Calculated properties

ωB97X-D3(BJ) gives the gas-phase reaction Ru(EtCp)(dmpd) + Si(OH)4 → Ru(OSi(OH)3)(EtCp) + Hdmpd (second reactant: a molecular model of a silanol, in a model with no Si-H; surface modeled: silica; Hdmpd: 2,4-dimethyl-1,3-pentadiene, dmpd: 2,4-dimethylpentadienyl) an activation entropy at 298 K and 1 bar relative to the separated reactants on the singlet surface of -193.3 J/(mol K) and a zero-point energy of the singlet transition state relative to the separated reactants of -7.8 kJ/mol.

ωB97X-D3(BJ) predicts that the gas-phase reaction Si(CH3)3(N(CH3)2) + SiH(OSiH3)3 → Si(CH3)3(Si(OSiH3)3) + HN(CH3)2 (second reactant: a molecular model of a hydride; surface modeled: silica) has an activation entropy at 298 K and 1 bar relative to the separated reactants on the singlet surface of -202.1 J/(mol K) and a zero-point energy of the singlet transition state relative to the separated reactants of 13.3 kJ/mol.

ωB97X-D3(BJ) gives the gas-phase proton-transfer reaction Al(CH3)2Cl + HCOOH → Al(HCOO)(CH3)2 + HCl an activation entropy at 298 K and 1 bar relative to the separated reactants on the singlet surface of -164.5 J/(mol K) and a zero-point energy of the singlet transition state relative to the separated reactants of -5.1 kJ/mol.

ωB97X-D3(BJ) predicts that the gas-phase reaction of PtCl2(CO)2 with CH3OH giving the oxidative-addition product PtH(CH3O)Cl2(CO)2 has an activation entropy at 298 K and 1 bar relative to the separated reactants on the singlet surface of -159.3 J/(mol K) and a zero-point energy of the singlet transition state relative to the separated reactants of -7.1 kJ/mol.

ωB97X-D3(BJ) gives the gas-phase reaction Al(CH3CH(CH3)O)(CH3)2 + B(OH)(OSiH3)2 → Al(OB(OSiH3)2)(CH3CH(CH3)O)(CH3) + CH4 (second reactant: a molecular model of boron's hydroxyl; surface modeled: silica) an activation entropy at 298 K and 1 bar relative to the separated reactants on the singlet surface of -223.5 J/(mol K) and a zero-point energy of the singlet transition state relative to the separated reactants of -3.6 kJ/mol.

ωB97X-D3(BJ) gives the gas-phase abstraction pathway from SiH3Cl + H to SiH3 + HCl a molar activation entropy from infinitely separated reactants along the doublet reaction path at 1 bar and 298 K of -88.6 J/(mol K) and a change in zero-point energy on going from the free reactants to the doublet transition state of 1.1 kJ/mol.

ωB97X-D3(BJ) gives the gas-phase protolysis SiCl4 + H2O → SiCl3OH + HCl an activation entropy at 298 K and 1 bar relative to the separated reactants on the singlet surface of -133.8 J/(mol K) and a zero-point energy of the singlet transition state relative to the separated reactants of -0.2 kJ/mol.

ωB97X-D3(BJ) predicts that the bimolecular gas-phase exchange SiCl4 + AlI3 → SiCl3I + AlClI2 has an activation entropy at 298 K and 1 bar relative to the separated reactants on the singlet surface of -171.0 J/(mol K) and a zero-point energy of the singlet transition state relative to the separated reactants of 1.2 kJ/mol.

ωB97X-D3(BJ) gives the gas-phase abstraction RhCl3 + CH3 → RhCl2 + CH3Cl (remark: a ground state's spin is unsure) an activation entropy at 298 K and 1 bar (from separated reactants, quartet path) of -124.0 J/(mol K) and a zero-point contribution to the activation enthalpy (from separated reactants, quartet path) of 15.5 kJ/mol.

ωB97X-D3(BJ) predicts that the bimolecular gas-phase exchange ZrCl4 + SiH2Cl2 → ZrHCl3 + SiHCl3 has an activation entropy at 298 K and 1 bar relative to the separated reactants on the singlet surface of -171.5 J/(mol K) and a zero-point energy of the singlet transition state relative to the separated reactants of 4.0 kJ/mol.

ωB97X-D3(BJ) predicts that the gas-phase addition MoO2F2 + H2 → Mo(OH)2F2 has an activation entropy at 298 K and 1 bar relative to the separated reactants on the singlet surface of -128.0 J/(mol K) and a zero-point energy of the singlet transition state relative to the separated reactants of 9.4 kJ/mol.

ωB97X-D3(BJ) gives the gas-phase oxidative addition Pt(CH3)2(cod) + H2 → PtH2(CH3)2(cod) (cod: 1,5-cyclooctadiene) an activation entropy at 298 K and 1 bar relative to the separated reactants on the singlet surface of -127.7 J/(mol K) and a zero-point energy of the singlet transition state relative to the separated reactants of 15.0 kJ/mol.